{"compound": "TiIrSi", "space_group": "Pnma", "system": "+1% uniaxial strain along [001], other dimensions held", "method": "MGGAC", "average DOS within approximately ±0.4 eV of the Fermi level [states/eV per atom]": 0.605}